Relaxed structures from a DFT study of CN adsorbed on Al-terminated D023-ZrAl3(110)

They can include metastable forms and reference structures, such as a clean host or a free molecule. Learned potentials proposed many of the starting structures, and made any amorphous part.

A slab (Al66CNZr18), relaxed in rev-vdW-DF2 with the first 48 atoms held:
86
Lattice="12.1265 0 0 -0.2084 12.1247 0 0 0 22.5" pbc="T T F"
Al 6.063 0 6
Al 0.993 1.01 6
Al 8.05 2.021 6
Al 2.979 3.031 6
Al 10.036 4.042 6
Al 4.966 5.052 6
Al -0.104 6.062 6
Al 6.952 7.073 6
Al 1.882 8.083 6
Al 8.938 9.094 6
Al 3.869 10.104 6
Al 10.925 11.114 6
Al 3.529 0.505 7.417
Zr 10.662 1.439 7.417
Zr 5.437 2.602 7.417
Al 0.444 3.537 7.417
Al 7.502 4.546 7.417
Zr 2.508 5.481 7.417
Zr 9.41 6.644 7.417
Al 4.416 7.579 7.417
Al 11.474 8.588 7.417
Zr 6.481 9.523 7.417
Zr 1.256 10.685 7.417
Al 8.389 11.62 7.417
Al 6.063 0 8.834
Al 0.993 1.01 8.834
Al 8.05 2.021 8.834
Al 2.979 3.031 8.834
Al 10.036 4.042 8.834
Al 4.966 5.052 8.834
Al -0.104 6.062 8.834
Al 6.952 7.073 8.834
Al 1.882 8.083 8.834
Al 8.938 9.094 8.834
Al 3.869 10.104 8.834
Al 10.925 11.114 8.834
Zr 3.451 0.581 10.25
Al 10.584 1.516 10.25
Al 5.515 2.525 10.25
Zr 0.522 3.46 10.25
Zr 7.423 4.623 10.25
Al 2.43 5.558 10.25
Al 9.488 6.567 10.25
Zr 4.495 7.502 10.25
Zr 11.396 8.665 10.25
Al 6.403 9.599 10.25
Al 1.334 10.608 10.25
Zr 8.467 11.543 10.25
Al 6.063 -0.001 11.582
Al 8.047 2.025 11.584
Al 10.031 4.045 11.587
Al -0.105 6.062 11.582
Al 1.886 8.081 11.584
Al 3.872 10.099 11.587
Al 1.005 1.022 11.72
Al 2.964 3.016 11.727
Al 4.975 5.061 11.712
Al 6.941 7.061 11.715
Al 8.952 9.107 11.72
Al 10.914 11.103 11.721
Zr 10.647 1.458 13.048
Zr 5.444 2.584 13.042
Zr 2.49 5.488 13.042
Zr 9.424 6.642 13.045
Zr 6.479 9.536 13.045
Zr 1.275 10.671 13.048
Al 3.47 0.554 13.411
Al 0.494 3.479 13.411
Al 7.4 4.652 13.373
Al 4.524 7.478 13.373
Al 11.431 8.647 13.409
Al 8.449 11.578 13.409
Al 6.065 -0.001 14.229
Al 8.043 2.04 14.236
Al 10.022 4.055 14.24
Al -0.105 6.064 14.229
Al 1.902 8.076 14.236
Al 3.882 10.09 14.24
Al 0.996 1.014 14.53
Al 2.938 2.989 14.542
Al 8.992 9.148 14.529
Al 10.928 11.117 14.528
Al 4.817 4.9 14.616
Al 7.1 7.223 14.659
C 5.764 5.863 16.098
N 6.54 6.653 16.529

A slab (Al66CNZr18), relaxed in rev-vdW-DF2 with the first 48 atoms held:
86
Lattice="12.1265 0 0 -0.2084 12.1247 0 0 0 22.5" pbc="T T F"
Al 6.063 0 6
Al 0.993 1.01 6
Al 8.05 2.021 6
Al 2.979 3.031 6
Al 10.036 4.042 6
Al 4.966 5.052 6
Al -0.104 6.062 6
Al 6.952 7.073 6
Al 1.882 8.083 6
Al 8.938 9.094 6
Al 3.869 10.104 6
Al 10.925 11.114 6
Al 3.529 0.505 7.417
Zr 10.662 1.439 7.417
Zr 5.437 2.602 7.417
Al 0.444 3.537 7.417
Al 7.502 4.546 7.417
Zr 2.508 5.481 7.417
Zr 9.41 6.644 7.417
Al 4.416 7.579 7.417
Al 11.474 8.588 7.417
Zr 6.481 9.523 7.417
Zr 1.256 10.685 7.417
Al 8.389 11.62 7.417
Al 6.063 0 8.834
Al 0.993 1.01 8.834
Al 8.05 2.021 8.834
Al 2.979 3.031 8.834
Al 10.036 4.042 8.834
Al 4.966 5.052 8.834
Al -0.104 6.062 8.834
Al 6.952 7.073 8.834
Al 1.882 8.083 8.834
Al 8.938 9.094 8.834
Al 3.869 10.104 8.834
Al 10.925 11.114 8.834
Zr 3.451 0.581 10.25
Al 10.584 1.516 10.25
Al 5.515 2.525 10.25
Zr 0.522 3.46 10.25
Zr 7.423 4.623 10.25
Al 2.43 5.558 10.25
Al 9.488 6.567 10.25
Zr 4.495 7.502 10.25
Zr 11.396 8.665 10.25
Al 6.403 9.599 10.25
Al 1.334 10.608 10.25
Zr 8.467 11.543 10.25
Al 8.046 2.016 11.585
Al 10.046 4.038 11.64
Al -0.101 6.052 11.64
Al 1.887 8.087 11.585
Al 3.886 10.105 11.587
Al 5.854 12.107 11.587
Al 0.99 1.045 11.728
Al 2.945 3.033 11.728
Al 4.957 5.055 11.715
Al 6.922 7.043 11.739
Al 8.967 9.125 11.739
Al 10.922 11.123 11.715
Zr 9.431 6.623 12.95
Zr 5.408 2.559 13.032
Zr 1.298 10.715 13.032
Zr 10.631 1.465 13.094
Zr 2.482 5.511 13.094
Zr 6.535 9.469 13.127
Al 7.401 4.549 13.255
Al 11.47 8.688 13.254
Al 3.455 0.577 13.45
Al 0.407 3.573 13.449
Al 8.476 11.537 13.45
Al 4.501 7.494 13.45
Al 7.991 2.006 14.248
Al 1.896 8.142 14.247
Al 3.901 10.099 14.242
Al 5.86 12.092 14.242
Al 9.884 4.084 14.44
Al 11.978 6.213 14.44
Al 0.988 1.054 14.548
Al 2.936 3.035 14.548
Al 5.004 5.028 14.534
Al 10.949 11.076 14.534
Al 7.132 6.962 14.694
Al 9.052 8.915 14.695
C 10.07 5.995 15.13
N 9.094 6.955 15.216

A slab (Al66CNZr18), relaxed in rev-vdW-DF2 with the first 48 atoms held:
86
Lattice="12.1265 0 0 -0.2084 12.1247 0 0 0 22.5" pbc="T T F"
Al 6.063 0 6
Al 0.993 1.01 6
Al 8.05 2.021 6
Al 2.979 3.031 6
Al 10.036 4.042 6
Al 4.966 5.052 6
Al -0.104 6.062 6
Al 6.952 7.073 6
Al 1.882 8.083 6
Al 8.938 9.094 6
Al 3.869 10.104 6
Al 10.925 11.114 6
Al 3.529 0.505 7.417
Zr 10.662 1.439 7.417
Zr 5.437 2.602 7.417
Al 0.444 3.537 7.417
Al 7.502 4.546 7.417
Zr 2.508 5.481 7.417
Zr 9.41 6.644 7.417
Al 4.416 7.579 7.417
Al 11.474 8.588 7.417
Zr 6.481 9.523 7.417
Zr 1.256 10.685 7.417
Al 8.389 11.62 7.417
Al 6.063 0 8.834
Al 0.993 1.01 8.834
Al 8.05 2.021 8.834
Al 2.979 3.031 8.834
Al 10.036 4.042 8.834
Al 4.966 5.052 8.834
Al -0.104 6.062 8.834
Al 6.952 7.073 8.834
Al 1.882 8.083 8.834
Al 8.938 9.094 8.834
Al 3.869 10.104 8.834
Al 10.925 11.114 8.834
Zr 3.451 0.581 10.25
Al 10.584 1.516 10.25
Al 5.515 2.525 10.25
Zr 0.522 3.46 10.25
Zr 7.423 4.623 10.25
Al 2.43 5.558 10.25
Al 9.488 6.567 10.25
Zr 4.495 7.502 10.25
Zr 11.396 8.665 10.25
Al 6.403 9.599 10.25
Al 1.334 10.608 10.25
Zr 8.467 11.543 10.25
Al 6.071 0.001 11.596
Al 8.042 2.039 11.623
Al 10.018 4.049 11.623
Al 12.021 6.055 11.596
Al 1.886 8.095 11.588
Al 3.857 10.1 11.588
Al 1.025 1.04 11.739
Al 2.991 3.029 11.712
Al 4.997 5.055 11.729
Al 6.95 7.041 11.73
Al 8.941 9.082 11.712
Al 10.896 11.082 11.739
Zr 10.644 1.458 12.948
Zr 2.532 5.522 13.037
Zr 6.44 9.498 13.037
Zr 5.458 2.582 13.091
Zr 9.43 6.623 13.091
Zr 1.198 10.742 13.126
Al 0.529 3.549 13.251
Al 8.379 11.535 13.251
Al 7.527 4.521 13.447
Al 3.435 0.602 13.451
Al 4.489 7.508 13.45
Al 11.375 8.68 13.451
Al 1.87 8.118 14.247
Al 3.833 10.116 14.248
Al -0.058 6.081 14.257
Al 5.837 12.078 14.257
Al 8.105 1.868 14.368
Al 10.189 3.989 14.368
Al 2.942 3.056 14.541
Al 8.912 9.13 14.541
Al 5.004 5.051 14.554
Al 6.954 7.034 14.554
Al 0.817 1.113 14.755
Al 10.819 11.288 14.755
N 9.924 2.165 15.092
C 10.899 1.206 15.212

A slab (Al66CNZr18), relaxed in rev-vdW-DF2 with the first 48 atoms held:
86
Lattice="12.1265 0 0 -0.2084 12.1247 0 0 0 22.5" pbc="T T F"
Al 6.063 0 6
Al 0.993 1.01 6
Al 8.05 2.021 6
Al 2.979 3.031 6
Al 10.036 4.042 6
Al 4.966 5.052 6
Al -0.104 6.062 6
Al 6.952 7.073 6
Al 1.882 8.083 6
Al 8.938 9.094 6
Al 3.869 10.104 6
Al 10.925 11.114 6
Al 3.529 0.505 7.417
Zr 10.662 1.439 7.417
Zr 5.437 2.602 7.417
Al 0.444 3.537 7.417
Al 7.502 4.546 7.417
Zr 2.508 5.481 7.417
Zr 9.41 6.644 7.417
Al 4.416 7.579 7.417
Al 11.474 8.588 7.417
Zr 6.481 9.523 7.417
Zr 1.256 10.685 7.417
Al 8.389 11.62 7.417
Al 6.063 0 8.834
Al 0.993 1.01 8.834
Al 8.05 2.021 8.834
Al 2.979 3.031 8.834
Al 10.036 4.042 8.834
Al 4.966 5.052 8.834
Al -0.104 6.062 8.834
Al 6.952 7.073 8.834
Al 1.882 8.083 8.834
Al 8.938 9.094 8.834
Al 3.869 10.104 8.834
Al 10.925 11.114 8.834
Zr 3.451 0.581 10.25
Al 10.584 1.516 10.25
Al 5.515 2.525 10.25
Zr 0.522 3.46 10.25
Zr 7.423 4.623 10.25
Al 2.43 5.558 10.25
Al 9.488 6.567 10.25
Zr 4.495 7.502 10.25
Zr 11.396 8.665 10.25
Al 6.403 9.599 10.25
Al 1.334 10.608 10.25
Zr 8.467 11.543 10.25
Al 6.063 0.001 11.588
Al 8.049 2.03 11.573
Al 10.038 4.06 11.625
Al 12.021 6.064 11.561
Al 1.894 8.087 11.587
Al 3.876 10.112 11.587
Al 1.004 1.026 11.724
Al 2.962 3.015 11.718
Al 4.966 5.043 11.681
Al 8.957 9.091 11.723
Al 10.907 11.104 11.728
Al 6.941 7.042 11.772
Zr 5.43 2.583 13.046
Zr 2.527 5.494 13.043
Zr 10.645 1.477 13.055
Zr 9.41 6.631 13.119
Zr 6.504 9.533 13.09
Zr 1.273 10.682 13.055
Al 7.437 4.508 13.16
Al 3.458 0.573 13.417
Al 0.526 3.498 13.418
Al 4.444 7.55 13.358
Al 8.447 11.608 13.352
Al 11.389 8.686 13.472
Al 8.034 1.991 14.235
Al -0.018 6.103 14.193
Al 1.889 8.105 14.246
Al 3.877 10.127 14.25
Al 5.85 12.123 14.247
Al 10.088 3.972 14.351
Al 0.998 1.035 14.547
Al 5.03 5.089 14.498
Al 8.927 9.242 14.535
Al 10.925 11.166 14.545
Al 2.983 3.028 14.554
Al 6.878 7.169 14.692
C 9.133 5.372 15.322
N 8.439 6.364 15.485

A slab (Al66CNZr18), relaxed in rev-vdW-DF2 with the first 48 atoms held:
86
Lattice="12.1265 0 0 -0.2084 12.1247 0 0 0 22.5" pbc="T T F"
Al 6.063 0 6
Al 0.993 1.01 6
Al 8.05 2.021 6
Al 2.979 3.031 6
Al 10.036 4.042 6
Al 4.966 5.052 6
Al -0.104 6.062 6
Al 6.952 7.073 6
Al 1.882 8.083 6
Al 8.938 9.094 6
Al 3.869 10.104 6
Al 10.925 11.114 6
Al 3.529 0.505 7.417
Zr 10.662 1.439 7.417
Zr 5.437 2.602 7.417
Al 0.444 3.537 7.417
Al 7.502 4.546 7.417
Zr 2.508 5.481 7.417
Zr 9.41 6.644 7.417
Al 4.416 7.579 7.417
Al 11.474 8.588 7.417
Zr 6.481 9.523 7.417
Zr 1.256 10.685 7.417
Al 8.389 11.62 7.417
Al 6.063 0 8.834
Al 0.993 1.01 8.834
Al 8.05 2.021 8.834
Al 2.979 3.031 8.834
Al 10.036 4.042 8.834
Al 4.966 5.052 8.834
Al -0.104 6.062 8.834
Al 6.952 7.073 8.834
Al 1.882 8.083 8.834
Al 8.938 9.094 8.834
Al 3.869 10.104 8.834
Al 10.925 11.114 8.834
Zr 3.451 0.581 10.25
Al 10.584 1.516 10.25
Al 5.515 2.525 10.25
Zr 0.522 3.46 10.25
Zr 7.423 4.623 10.25
Al 2.43 5.558 10.25
Al 9.488 6.567 10.25
Zr 4.495 7.502 10.25
Zr 11.396 8.665 10.25
Al 6.403 9.599 10.25
Al 1.334 10.608 10.25
Zr 8.467 11.543 10.25
Al 6.066 -0.001 11.588
Al 8.053 2.038 11.61
Al 10.018 4.035 11.626
Al 12.021 6.056 11.585
Al 1.881 8.082 11.583
Al 3.871 10.104 11.582
Al 0.998 1.024 11.717
Al 2.963 3.02 11.709
Al 4.985 5.062 11.715
Al 6.943 7.054 11.715
Al 8.95 9.109 11.709
Al 10.914 11.111 11.717
Zr 10.653 1.447 13.027
Zr 5.423 2.587 13.037
Zr 2.518 5.486 13.047
Zr 9.427 6.658 13.037
Zr 6.477 9.512 13.046
Zr 1.269 10.675 13.043
Al 7.505 4.549 13.316
Al 3.449 0.562 13.421
Al 0.501 3.483 13.421
Al 4.502 7.495 13.438
Al 11.415 8.672 13.42
Al 8.449 11.55 13.422
Al -0.058 6.124 14.229
Al 1.899 8.088 14.232
Al 3.869 10.091 14.231
Al 5.811 12.084 14.236
Al 7.912 1.901 14.326
Al 10.153 4.19 14.379
Al 0.983 1.018 14.533
Al 2.967 3.018 14.53
Al 5.027 5.034 14.536
Al 6.975 7.011 14.539
Al 8.952 9.1 14.534
Al 10.919 11.126 14.535
C 8.941 2.772 15.828
N 9.704 3.561 16.29
